Calculated properties

intermetallic PtAl2 in Fm-3m, cubic fluorite, shear plane (111), shear direction [1-10], all other σ_ij = 0
functional: r2SCAN
small-strain shear modulus: 40 GPa